compound & symmetry & case & method & result \\
\hline
VWCN & P3m1 & - & DFT (LDA) & theoretical bandgap energy 0.0 eV \\
Nb-Co-Cu compound Nb3Co3Cu4 & P3m1 & - & DFT (r2SCAN) & average DOS within approximately ±0.2 eV of the Fermi level 0.673 states/eV per atom; electron spin polarization in an energy window around EF -30.51 %; maximum local spin moment 1.933 Bohr magnetons \\
Li2TaO3 & C2/c & - & SCAN+rVV10 & average DOS within approximately ±0.4 eV of the Fermi level 0.303 states/eV per atom \\
N-Nb2O5 & C2/m & +2% biaxial strain in the (001) plane & DFT (r2SCAN) & elastic strain energy 13.94 meV per atom; average of the two in-plane principal stresses (tension taken as positive) 7.578 GPa \\